Calculated properties

We ran rev-vdW-DF2//r²SCAN+rVV10 on the reaction AcOH → C2H3O2* + H* (by C-H scission; AcOH = acetic acid) on clean W(110) (lateral cell area: 1.13 nm²) (remark: r2SCAN+rVV10 missed its lab check on barriers) and found that its apparent barrier (transition state vs. separated reactants) is -0.96 eV.
When hydrogen interstitial defect in amorphous In-Ga-Zn oxide of metal composition In:Ga:Zn = 2:2:1 (168-atom model no. 7) is calculated with DD-PBE0 + transition-state theory with r²SCAN prefactors (remark: a learned potential made the glass; the activation energy is too high, to judge by measurements), the log10 of the defect diffusion coefficient in cm²/s for charge state +1 at 100 °C is -17.7, the log10 of the defect diffusion coefficient in cm²/s for charge state +1 at 200 °C is -14.3, the log10 of the defect diffusion coefficient in cm²/s for charge state +1 at 300 °C is -12.0 and the log10 of the defect diffusion coefficient in cm²/s for charge state +1 at 400 °C is -10.4.
When gaseous YCl3(NH3) (name: amminetrichloroyttrium) is calculated with CCSD(T)//ωB97X-D3(BJ) (remark: not checked against measurements), the vertical ionization potential is 11.11 eV, the ionization energy (adiabatic) is 10.16 eV, the VEA is 0.37 eV, the adiabatic electron affinity (AEA) is 0.62 eV and the anion VDE is 1.27 eV.
When the reaction O-H* + Ru(EtCp)(NC4H4) → O-Ru(EtCp)* + pyrrole (Ru(EtCp)(NC4H4) = (ethylcyclopentadienyl)(pyrrolyl)ruthenium) at a full inhibitor layer of bis(dimethylamino)dimethylsilane (bound by SiMe2(NMe2)2 + H* → SiC4H12N* + C2H7N; 2.1 per nm²) on amorphous SiO₂ surface bearing 4.1 OH groups per nm² (in-plane cell area 1.45 nm², pressure of the gas 10 Pa) is calculated with transition-state theory on optB88-vdW//r²SCAN+rVV10 (remark: not checked against measurements; no saddle was found; one patch of a glass that a learned potential made; the products lie above the transition state; the slab has a lower form; with estimated vibrations), the log10 of the net rate per site in s⁻¹ at 150 °C, ignoring competing reactions is -8.1, the log10 of the net rate per site in s⁻¹ at 250 °C, ignoring competing reactions is -5.8 and the log10 of the net rate per site in s⁻¹ at 350 °C, ignoring competing reactions is -4.3.
We ran optB88-vdW//rev-vdW-DF2 on an adlayer of CH3 on Mo/N-terminated β-Mo2N(001) (1.08 nm² cell) (remark: not checked against measurements; the surface itself rearranges) and found that its mean adsorption energy (per adsorbate, negative for favorable adsorption) at a surface density of 13.0 nm⁻² is -1.23 eV.
We ran DFT (r2SCAN) on Y2Cu2In in P4/mbm (r2SCAN structure) and found that its ⟨vF⟩ is 4.26 ×10⁵ m/s.
We ran DFT (r2SCAN) on a Zn atom (neighbours O at 1.96, 1.98, 1.99 and 2.01 Å; nearest metal Zn at 2.89 Å; 2.5 Å from the defect) at interstitial H (charge +1; as a hydroxyl; nearest metals Zn at 2.3 Å, Zn at 2.5 Å, Zn at 2.5 Å, In at 2.6 Å and Ga at 2.7 Å) in amorphous phase of In-Ga-Zn-O with 1:1:4 cation stoichiometry (remark: such values missed their lab check; a learned potential made the glass) and found that its C_Q(⁶⁷Zn) is 7.1 MHz and its electric field gradient asymmetry parameter is 0.82.
When an In atom (bonded to 6 O; to 5 O without the defect; 2.66 Å from the defect) at interstitial H (charge +1; as a hydroxyl; nearest metals Ga at 2.5 Å, Ga at 2.6 Å, In at 2.7 Å, Ga at 2.7 Å and In at 2.9 Å) in amorphous InGaO_x (In/Ga = 1/2) is calculated with HSE06 on r²SCAN geometries (remark: such values missed their lab check, which had only other elements; a learned potential made the glass; includes a lasting rearrangement of the glass), the QCC C_Q for In-115 is 270 MHz.
When Ta((CH3)3CN)(HN(CH3)2)(N(CH3)2)2(NH) adsorbed on N-terminated ε-TaN(10-11) is calculated with rev-vdW-DF2, the maximum C-N bond length within the adsorbate is 1.49 Å and the C-H bond length of the adsorbed species is 1.15 Å.
We ran r²SCAN+rVV10 on the etch step (*N)2(*NH)Si(NH2) + HF(g) + HF(g) → (*N)2(*NH)SiF + HF(g) + NH3(g) (HF replacing NH2, with a second HF as the proton's relay) on (0001) surface of β-Si₃N₄ with 6.0 NH₂ nm⁻² and 6.0 NH nm⁻² (lateral cell area of 1.50 nm²) (remark: not checked against measurements) and found that its reaction energy from the separated reactants to the separated products is -1.04 eV, its reaction energy with products still adsorbed, relative to the separated reactants is -1.85 eV and its combined desorption energy of the two gas-phase products is 0.81 eV.
When an O atom (bonded to 2 In and 1 Ga at 1.80 to 2.31 Å) in amorphous phase of In-Ga-Zn-O with 2:1:1 cation stoichiometry (pristine, quenched model 6) is calculated with HSE06 on r²SCAN geometries (remark: such values missed their lab check; a learned potential made the glass), the C_Q(¹⁷O) is 5.08 MHz.
When oxygen-deficient ferroelectric o-phase Hf₀.₂₅Zr₀.₇₅O₂ (Pca2_1), uncompensated, O-site vacancy fraction 3.12% (zero stress, single Zr₂₄Hf₈O₆₂ SQS, single domain, axis 1 ∥ long axis, axis 3 ∥ P (fluorite reference)) is calculated with hybrid DFT (HSE06) (remark: not checked against measurements), the elastic tensor component C11 is 358 GPa, the elastic tensor component C22 is 392 GPa, the elastic tensor component C33 is 369 GPa, the elastic tensor component C23 is 124 GPa, the elastic tensor component C13 is 102 GPa and the elastic tensor component C12 is 139 GPa.